DFT results

triclinic BiTe2Br4 (space group P-1)
functional: r2SCAN+rVV10
electron effective mass at 15° from the a axis: 1.1 mₑ
electron effective mass at 16° from c*: 1.8 mₑ
me* at 2° from the (010) plane normal: 21 mₑ